an As dangling bond (backed by two Ga and one In) with added F near the interface of Al2O3 on In0.5Ga0.5As(110), 0.6 Å into the In0.5Ga0.5As from interface 1, the upper (110) face of In0.5Ga0.5As against Al2O3; TASK (remark: one site in one model; one charge is only metastable; a lower structure may be missing; the passivant doesn't stay bonded at the defect; the defect moves or rebonds away from this site; the same calculation in HSE06 missed its lab check); 0/-1 CTL relative to the In₀.₅Ga₀.₅As VBM -0.10 eV; 0/-2 CTL relative to the In₀.₅Ga₀.₅As VBM -0.29 eV; -1/-2 CTL relative to the In₀.₅Ga₀.₅As VBM -0.48 eV